{"formula": "AlN", "case": "Sb substituting for Al (Sb_Al), charge -2", "xc": "PBEsol", "remark": "from a small supercell, whose images affect the defect strongly", "distance from Sb to N (the 2 nearest N) [Å]": 2.15, "stretching force constant between Sb and N (the 2 nearest N) [eV/Å²]": 8.7, "distance from Sb to N (the 3rd nearest N) [Å]": 2.49, "stretching force constant between Sb and N (the 3rd nearest N) [eV/Å²]": 1.9, "distance from Sb to N (the 4th nearest N) [Å]": 2.76, "stretching force constant between Sb and N (the 4th nearest N) [eV/Å²]": 1.5}